Computed values

Q: What does r²SCAN + Landauer transport give for Cl-decorated Σ3 (112)[11̄0] coherent twin boundary of bcc W (substitutional (W replaced), solute loading 2.71 atoms per nm²) (remark: this method missed its lab check on pure metals' clean boundaries; may not be converged)?
A: The RA_doped − RA_clean is 0.494 fΩ m², the AR is 1.49 fΩ m², the 1 − T̄ (T̄ = mean electron transmission probability) is 55.5 % and the area-normalized Landauer conductance is 0.3727 ×10¹⁵ S/m².